tetragonal LaMo2Si2C (0 0 1) surface [P4/mmm]
functional: r2SCAN meta-GGA
remark: on (001), next to La and Si
Ea(H2* dissociation, r2SCAN): 0.06 eV
energy of the H2 dissociation transition state with the r2SCAN functional: -0.17 eV
EFS(H2 dissociation, adjacent fragments, r²SCAN): -1.14 eV

cubic Cs2TaVN4 (cesium tantalum vanadium nitride) [F-43m]
functional: r2SCAN meta-GGA
density ρ: 5.79 g/cm³
ΔE vs. competing phases: 10 meV per atom
cohesive energy per atom: 5.18 eV per atom